When Si replacing Al (SiAl) in SrNiAl2 (Cmcm) (1/16 substitution) is calculated with r²SCAN, the unit-cell parameter a is 4.087 Å, the lattice constant b is 11.38 Å, the c-axis lattice parameter is 7.115 Å, the mean dopant-site bond length (CN = 6) is 2.518 Å and the change in average atomic volume is -0.903 %. When the neutral Ge vacancy (VGe) (site 3 of 3) in Ge3Si6C (Imm2) (50-site supercell, all Δμ = 0 relative to the elemental phases) is calculated with LDA (remark: doubtful: it includes the strain energy of another functional's geometry), the energy of formation is 2.02 eV. When a (10-10)-oriented slab of Ca2MgIn6 (around 11 Å in thickness, indices relative to the ordered structure's axes) is calculated with optB88-vdW, the E_vac − EF is 3.65 eV. When a (001)-oriented surface of Ag4Cu5 (P-1) (11.6 Å thick layer) is calculated with GGA-PBEsol, the calculated VBM–CBM gap is 0.00 eV.